CdCoSb₂S₂ (No. 6) / DFT (LDA) / minimum distance from Cd to its nearest neighbors: 2.566 Å / distance from Cd to its farthest first-shell neighbor: 2.902 Å
cadmium manganese telluride (CdMnTe₂) (No. 8) / DFT-PBEsol / minimum distance from Cd to its nearest neighbors: 2.790 Å / distance from Cd to its farthest first-shell neighbor: 2.812 Å
Cu₄CdMgSi₂Se₈ (No. 6) / DFT-PBEsol / minimum distance from Cd to its nearest neighbors: 2.620 Å / distance from Cd to its farthest first-shell neighbor: 2.663 Å
cadmium manganese sulfide (CdMnS₂) (No. 8) / DFT-PBE / minimum distance from Cd to its nearest neighbors: 2.537 Å / distance from Cd to its farthest first-shell neighbor: 2.569 Å
magnesium zinc cadmium oxide (Mg₂Zn₃CdO₆) (No. 8) / DFT-PBEsol / minimum distance from Cd to its nearest neighbors: 2.160 Å / distance from Cd to its farthest first-shell neighbor: 2.175 Å
MgCd2ZnTe4 (Cm) / DFT-PBE / minimum distance from Cd to its nearest neighbors: 2.842 Å / distance from Cd to its farthest first-shell neighbor: 2.863 Å
cadmium mercury zinc oxide (CdHg₂Zn₃O₆) (No. 8) / DFT-PBEsol / minimum distance from Cd to its nearest neighbors: 2.161 Å / distance from Cd to its farthest first-shell neighbor: 2.223 Å
magnesium cadmium tin oxide (MgCdSn₂O₄) (No. 6) / PBE+D3(BJ) / minimum distance from Cd to its nearest neighbors: 2.217 Å / distance from Cd to its farthest first-shell neighbor: 2.350 Å
HgZnCd₂Mg₂Te₆ (No. 5) / DFT (r2SCAN) / minimum distance from Cd to its nearest neighbors: 2.825 Å / distance from Cd to its farthest first-shell neighbor: 2.838 Å
cadmium zinc chloride (CdZnCl₄) (No. 12) / PBE+D3(BJ) / minimum distance from Cd to its nearest neighbors: 2.626 Å / distance from Cd to its farthest first-shell neighbor: 2.630 Å
Cd₅PbS₂Se₄ (No. 8) / DFT (r2SCAN) / minimum distance from Cd to its nearest neighbors: 2.527 Å / distance from Cd to its farthest first-shell neighbor: 2.710 Å